Calculated properties

- chalcopyrite zinc silicon diarsenide, +3.6% uniaxial strain along [001]: PET-MAD-S 1.6 (machine-learned potential) ΔE vs. the undeformed cell 6.672 meV atom⁻¹, axial stress under uniaxial loading (tensile positive) 2.857 GPa
- trigonal Pt1 Ru7 W2 (P3m1, #156): DFT (LDA) electronic density of states near the Fermi level (within about 0.2 eV) 0.861 states/eV per atom
- monoclinic Br3 Cl2 Cs2 Ge1 I1 (Cm, #8): hybrid DFT (HSE06) theoretical band gap E<sub>g</sub> 1.50 eV
- K2InGaTe4 (C2): DFT (r2SCAN) average electron effective mass 0.32 m₀
- triclinic C<sub>6</sub>H<sub>16</sub>Al<sub>2</sub>Cl<sub>4</sub>N<sub>2</sub> (P-1, #2): r²SCAN+D3(BJ) lowest Γ-point phonon frequency excluding acoustic modes (imaginary reported as negative) 45.70 cm-1
- Cd2Zn2Hg2S3Se3 (P1), P1 order with 75% unlike pairs: hybrid DFT (HSE06) theoretical band gap E<sub>g</sub> 1.38 eV
- SrVI4 (P2/m): rev-vdW-DF2 compression modulus 15 GPa
- rhombohedral AgCN (silver(I) cyanide) (R3m, #160), -1% biaxial strain in the (11-20) plane: HSE06+D3 lattice strain perpendicular to the (11-20) planes 1.229 %
- rhombohedral Bi1 Cs1 S1 Se1 (R3m, #160), -1.6% biaxial strain in the (0001) plane: DFT (r2SCAN) average electron effective mass 0.23 m₀
- rhombohedral In7 Pd2 Y3 (R-3m, #166): DFT (r2SCAN) ΔE<sub>f</sub> -0.55 eV per atom
- Ti4Mo3 (Cm), at 15 GPa: DFT (r2SCAN) cell length a 9.773 Å, cell length b 3.101 Å, c 6.975 Å, density ρ 7.628 g/cm³, ⟨d<sub>NN</sub>⟩ 2.601 Å, shortest Mo–X distance (X in the first shell) 2.542 Å
- monoclinic As1 Ga2 In2 N2 Sb1 (C2, #5): r²SCAN+rVV10 (remark: doubtful: it includes the strain energy of another functional's geometry) ΔE<sub>f</sub> -0.15 eV per atom
- monoclinic Ag2 Pd1 Sn4 (C2/m, #12): DFT-PBEsol lowest Γ-point phonon frequency excluding acoustic modes (imaginary reported as negative) 52.93 cm-1
- rhombohedral H12 N3 O1 P1 Si6 (R3m, #160): MACE-MPA-0+D3(BJ) (machine-learned potential) (remark: doubtful: it relaxed to a cell whose proportions differ from the given one's by over 8%) lowest Γ-point phonon frequency excluding acoustic modes (imaginary reported as negative) 67.22 cm-1
- orthorhombic Cu2 Se4 Si1 Sr1 (I222, #23): evGW@r²SCAN energy at which optical absorption first reaches 10 per micrometre 3.095 eV, reflectance at 589 nm 21.81 %, n(589 nm) 2.752, extinction coefficient k at 589 nm 0.032, n(193 nm) 2.522, extinction coefficient k at 193 nm 1.766
- LaMn2Si2N (Cmmm), -1% uniaxial strain along [100]: DFT-PBEsol V/N 13.8 A^3/atom